Calculated properties

PBEsol run on BaCdS2O8 in No. 148, at the lattice parameters of BaMgS2O8 (remark: without LO-TO splitting) finished: highest zone-center phonon = 1151 cm⁻¹
PET-MAD-S 1.6 (machine-learned potential) run on Al4NP2As in Pm, on the lattice of Ga4NP2As (remark: without LO-TO splitting) finished: highest zone-center phonon = 606 cm⁻¹
r²SCAN run on La2Y2O4TeSe in No. 38, -2% equibiaxial strain in (001) (remark: without LO-TO splitting) finished: highest zone-center phonon = 599 cm⁻¹
PBEsol run on Pt3Ag2Cu in No. 164, +2% axial strain in the [11-20] direction (remark: without LO-TO splitting) finished: highest zone-center phonon = 243 cm⁻¹
PBEsol run on Lu4PAsBiSb in No. 10 (remark: without LO-TO splitting) finished: highest zone-center phonon = 270 cm⁻¹
PBEsol run on Pd2In3 in No. 164, -1.6% equibiaxial strain in (0001) (remark: doubtful: the k-mesh, or the interpolation on it, may be too coarse; without LO-TO splitting) finished: highest zone-center phonon = 190 cm⁻¹
PBEsol run on CaZn in No. 63 (remark: without LO-TO splitting) finished: highest zone-center phonon = 187 cm⁻¹
HISS run on Ba2OsBiO6 in No. 148, 1.5 GPa (remark: not the ground state; without LO-TO splitting) finished: highest zone-center phonon = 802 cm⁻¹
r2SCAN+D3(BJ) run on InGaTe2 in P3m1 (remark: without LO-TO splitting) finished: highest zone-center phonon = 248 cm⁻¹
r²SCAN run on Na3VH6 in No. 148, at the lattice parameters of Na3CrH6 (remark: doubtful: the run may have ended in a false, metastable or unconverged electronic or spin state; without LO-TO splitting) finished: highest zone-center phonon = 1708 cm⁻¹
PBEsol run on BeInAlTeSe3 in No. 1, 3 GPa (remark: without LO-TO splitting) finished: highest zone-center phonon = 503 cm⁻¹
GFN1-xTB (tight binding) run on W3MoS5Se3 in No. 156, [11-20] axis strained by +1.6%, remaining dimensions unchanged (remark: doubtful: it relaxed to a cell whose proportions differ from the given one's by over 8%; without LO-TO splitting) finished: highest zone-center phonon = 419 cm⁻¹